Computed values

CsScCdPo3 in No. 63 was studied in HSE06 hybrid DFT, where its theoretical smallest valence-to-conduction band separation at the same k-point equals 1.45 eV.

Within HSE06 hybrid DFT, YPaO4 in I41/amd is found to have a theoretical smallest valence-to-conduction band separation at the same k-point of 4.70 eV.